Simulation summary

surface-bound CH3OH on silicon-terminated NbSi2(10-12) by rev-vdW-DF2 => shortest O–Nb bond length between adsorbate and surface 2.39 Å, C–H bond length in the adsorbate 1.10 Å, C–O bond length in the adsorbate 1.45 Å, O–H bond length in the adsorbate 0.98 Å